Simulation summary

## initially bare monoclinic HfO2(-111), then modified (O replaced by 2 Br: 0.8 per nm²), recoil ejection of Br from the surface, Br sitting 0.20 Å below the top atom, 2-fold coordinated to substrate Hf, one run after a 5.881 eV kick straight out along the normal, lateral cell area 1.31 nm², 0 K
r2SCAN molecular dynamics results
remark: the fragment may still share charge with the slab where its flight was stopped
Br rise (t = 14.98 fs): 0.55 Å
Br rise (t = 30.81 fs): 1.09 Å
Br rise (t = 45.37 fs): 1.53 Å
Br rise (t = 63.37 fs): 2.03 Å
Br rise (t = 84.37 fs): 2.54 Å
Br rise (t = 105.37 fs): 3.01 Å

## initially bare Cu(111), then modified (added Br: 9.1 per nm²), recoil ejection of Br from the surface, kick along the outward normal to the Br atom, which has 1 Br-Cu bond to the surface and is outermost, 0.66 nm² cell at 0 K, one trajectory after a recoil of 2.922 eV
r2SCAN molecular dynamics results
Br rise (t = 22.33 fs): 0.57 Å
Br rise (t = 42.46 fs): 1.01 Å
Br rise (t = 71.3 fs): 1.53 Å
Br rise (t = 106.13 fs): 2.04 Å
Br rise (t = 147.98 fs): 2.53 Å